* MnTa/a-ZrO2: DFT (r2SCAN) (remark: a learned potential made the glass; this method failed a lab check: effective work function on HfO₂) effective work function 3.881 eV
* RuAl (110)/ZrO2 (001) (baddeleyite type) interface: r2SCAN+rVV10 with HSE06 band edges electron barrier 1.32 eV